Calculated properties

rev-vdW-DF2 gives the (110) surface of Au1 Ga2 Rh1 Sr1 [P4/nmm] (4.4 Å film) an electronic density of states near the Fermi level (within about 0.2 eV) of 0.589 states/eV per atom.
PBEsol predicts that a thin (110)-oriented layer of Ag1 Hf1 Mg1 Zr1 (about 9 Å thick, with Li for the outermost Ag) has an electronic density of states near the Fermi level (within about 0.2 eV) of 1.056 states/eV per atom.
r²SCAN predicts that Hf2 Mo1 Ru1 [P4/mmm] has an electronic density of states near the Fermi level (within about 0.2 eV) of 0.754 states/eV per atom and a Fermi-surface average of vF of 5.509 10⁵ m/s.
PBEsol gives Ni3 Sn1 [Pmmn] an electronic density of states near the Fermi level (within about 0.2 eV) of 0.636 states/eV per atom.
optB88-vdW predicts that the (110) surface of Al1 Cu1 Pt1 [F-43m] (10.2 Å film) has an electronic density of states near the Fermi level (within about 0.2 eV) of 0.357 states/eV per atom.
r²SCAN predicts that a thin (100)-oriented layer of Pd1 Sc2 Si2 (about 13 Å thick (on the ordered crystal's own axes)) has an electronic density of states near the Fermi level (within about 0.2 eV) of 0.585 states/eV per atom.
HSE12s predicts that the (10-10) surface of Au2 Mo1 Pd2 [P-3m1] (9.7 Å film) has an electronic density of states near the Fermi level (within about 0.2 eV) of 0.439 states/eV per atom.
LDA predicts that an isolated sheet of Se1 Te1 Zr1 [P6_3mc] (2 layers) has an electronic density of states near the Fermi level (within about 0.2 eV) of 0.243 states/eV per atom.
PBEsol gives the (110) surface of Pd4 Ru1 Sc5 [P4/mmm] (9.1 Å film) (remark: doubtful) an electronic density of states near the Fermi level (within about 0.2 eV) of 0.590 states/eV per atom.
OFR2 gives the (010) surface of Co2 La1 Y1 [Amm2] (10.0 Å film) an electronic density of states near the Fermi level (within about 0.2 eV) of 1.023 states/eV per atom.
r²SCAN+SOC predicts that Au1 La3 Rh1 [Cmcm] has an electronic density of states near the Fermi level (within about 0.2 eV) of 0.833 states/eV per atom.
r²SCAN predicts that the (010) surface of TiTaMo4 [Cmmm] (14.3 Å film) has an electronic density of states near the Fermi level (within about 0.2 eV) of 1.137 states/eV per atom.
OFR2 predicts that Mg4Pt2Ga3 [C2/m] has an electronic density of states near the Fermi level (within about 0.2 eV) of 0.253 states/eV per atom.
HSE06 predicts that the (11-20) surface of Co2 Ge2 Sc1 Zn1 [P-3m1] (4.0 Å film) has an electronic density of states near the Fermi level (within about 0.2 eV) of 0.487 states/eV per atom.
vdW-DF2 predicts that Y4InSnC2 [P-6m2] has an electronic density of states near the Fermi level (within about 0.2 eV) of 0.549 states/eV per atom.
BEEF-vdW predicts that the (10-10) surface of Hf3Rh2PdAl3 [P-62m] (12.3 Å film) has an electronic density of states near the Fermi level (within about 0.2 eV) of 0.728 states/eV per atom.